Computed values

With r²SCAN+rVV10, we obtain for the reaction Si-H + H2O → Si-OH + H2 of one molecule with one Si-H bond in hydrogenated amorphous silicon carbide (SiC:H) with 42% H (modelled as Si40C44H60) (at one 1.49 Å bond picked for a low transition state, with the attacked Si bonded to H at 1.49, C at 1.86, C at 1.90 and C at 1.92 Å, and the leaving H to 1 Si, in the product) (remark: the glass is a bond-switching model) a Bader charge of the attacked Si of 2.90 e and a Bader charge of the molecule's O of -1.47 e. Calculations on the 12 O atoms (those within 4 Å of the defect) at an O vacancy holding one H (charge +1; as H on metal; the missing O was bonded to 1 In and 2 Zn; nearest metals Zn at 1.8 Å, Zn at 1.9 Å, In at 2.8 Å, Zn at 2.8 Å and Zn at 3.3 Å) in amorphous indium gallium zinc oxide with an atomic ratio of In:Ga:Zn = 1:1:2 with DFT-r2SCAN (remark: not checked against measurements; a learned potential made the glass; without the cell's charged background, about 0.2 eV higher per unit of positive charge) yield a mean initial-state O 1s binding-energy shift (relative to the same atoms without the defect) of 0.15 eV. Calculations on the reaction Pt(CH3)3(Cp)* → Pt(CH3)3* + (Cp)* on Si-terminated PtSi(011) (axes b < a < c) with harmonic transition-state theory on RPBE//rev-vdW-DF2 (remark: the path may rise further; only an estimate, as no saddle converged) yield a log10 of the backward rate constant in s⁻¹ (300 °C, per site at unit coverages) of -5.8 and a log10 of the reaction probability per collision from the gas (300 °C) of -11.9. Calculations on the V_{O}-F_{O} complex in monoclinic HfO2 [P21/c] (charge 0, spin 1/2, on the O site with 4 Hf at a mean 2.20 Å and the O site with 3 Hf at a mean 2.08 Å, about C1 symmetry, nucleus: Hf with 6 O at 2.03 to 2.28 Å, 3.28 Å from the atom with the most spin) with DFT-HSE06 (remark: hardly checked against measurements for such a metal; the orbital term is left out, and may be large; the isotropic part lacks core polarization) yield an isotropic ¹⁷⁷Hf hyperfine coupling a of -4.62 MHz and an axial ¹⁷⁷Hf hyperfine coupling b (A∥ = a + 2b) of -2.77 MHz. With LAK + Boltzmann transport with a constant mean free path, we obtain for CuAu-type BiLi (r2SCAN structure) (remark: the same calculation in r2SCAN missed its lab check; so anisotropic that a polycrystal's value can lie far from the mean) an apparent carrier density from the size of the mean Hall coefficient at 295 K of 7.74 ×10²² cm⁻³ and a Hall mobility at 295 K per nm of mean free path of 0.803 cm²/(V s). With PBEsol on rescaled r²SCAN geometries (VASP), we obtain for Sn_Al at the (111) intrinsic stacking fault in AlSb [F-43m] (charge +1, relative to its site in the bulk on the polar fault's lower-energy side) (remark: not checked against measurements; uncertain by about 0.005 eV from the potential step across the fault) a site energy (0.5 Å from the fault's middle towards the cation face, in hexagonal stacking) of -0.004 eV and a site energy (3.1 Å from the fault's middle towards the anion face, in hexagonal stacking) of -0.008 eV. Calculations on the point defect Mo_{Ni} in B2 AlNi [Pm-3m] with DFT-PBEsol (remark: not checked against measurements) yield an isotropic principal value of the elastic dipole (positive if it expands the crystal) of 8.4 eV. Calculations on a-InGaZnO4 (cooled at 3 K/ps) with interstitial H (charge -1, with H bonded to Ga at 1.58 Å, Zn at 2.00 Å, and 2.42 Å from the nearest O) with DFT-r2SCAN (remark: a learned potential made the glass; this method's wavenumbers just missed their lab check) yield a highest harmonic wavenumber of H of 1870 cm-1 and a Bader charge of H of -0.42 e.